DFT results

SrYZn2Ga2 (space group C2/m), La substituting for Sr, 1 in 4
functional: BEEF-vdW
density of states within about 0.4 eV of the Fermi level: 0.441 states/eV per atom

γ′-TaCo₃, Al atom occupying a Co lattice site (AlCo), 1 in 24
functional: LDA
density of states within about 0.4 eV of the Fermi level: 1.050 states/eV per atom

Al4 Mn5 Ta1 (space group P4/mmm, tetragonal), Cu atom occupying a Mn lattice site (CuMn) (site 2 of 3), 1 in 20
functional: r2SCAN
remark: doubtful: the cells may be in different spin or electronic states, so their differences needn't come from the stated change
density of states within about 0.4 eV of the Fermi level: 0.520 states/eV per atom
spin polarisation near the Fermi level: -30.10 %
net spin moment of the cell: 45.66 μB

La2Ni3AuAs4 (space group P-4m2), neutral La vacancy, 30-atom cell
functional: r2SCAN
density of states within about 0.4 eV of the Fermi level: 0.487 states/eV per atom

C1 In1 Zr6 (space group R3̄, rhombohedral), N atom occupying a C lattice site (NC), 1 in 4
functional: r2SCAN+SOC
density of states within about 0.4 eV of the Fermi level: 0.883 states/eV per atom

Hf3TaS7Se (space group P3m1)
functional: HSE06+D3(BJ)
remark: doubtful
density of states within about 0.4 eV of the Fermi level: 0.163 states/eV per atom

cubic Laves phase lanthanum dialuminide, In atom occupying an Al lattice site (InAl), 1 in 16
functional: LDA
density of states within about 0.4 eV of the Fermi level: 0.640 states/eV per atom

Y6Sb2As3Te (space group P-1), W substituting for Sb, 1 in 6
functional: PBEsol
density of states within about 0.4 eV of the Fermi level: 0.334 states/eV per atom

L21 Co₂MnGa, Mg atom occupying a Co lattice site (MgCo), 1 in 16
functional: PBEsol
density of states within about 0.4 eV of the Fermi level: 0.698 states/eV per atom
spin polarisation near the Fermi level: 50.19 %
net spin moment of the cell: 32.09 μB
largest spin moment on one atom: 2.678 μB

RuCo5 (space group P-3m1)
functional: LDA
density of states within about 0.4 eV of the Fermi level: 1.173 states/eV per atom
spin polarisation near the Fermi level: -26.67 %
largest spin moment on one atom: 1.589 μB

B2 Ni1 Rh3 (space group C2/m, monoclinic)
functional: PBEsol
density of states within about 0.4 eV of the Fermi level: 0.643 states/eV per atom

Al1 C1 Nb1 (space group P4/nmm, tetragonal), neutral C vacancy defect (VC), 48-atom cell
functional: r2SCAN+D3(BJ)-ATM
density of states within about 0.4 eV of the Fermi level: 0.436 states/eV per atom

C6 Nb1 Ti5 (space group P3̄m1, trigonal), Mg atom occupying a Ti lattice site (MgTi) (site 1 of 3), 1 in 20
functional: HSE06
density of states within about 0.4 eV of the Fermi level: 0.144 states/eV per atom

Pd1 Ru1 Si3 W1 (space group Pmm2, orthorhombic)
functional: OFR2
density of states within about 0.4 eV of the Fermi level: 0.233 states/eV per atom

Ag3 Si1 Te4 (space group I4̄2m, tetragonal)
functional: vdW-DF2
density of states within about 0.4 eV of the Fermi level: 0.506 states/eV per atom

Cu1 Ir1 S3 (space group C2/m, monoclinic)
functional: r2SCAN
density of states within about 0.4 eV of the Fermi level: 0.485 states/eV per atom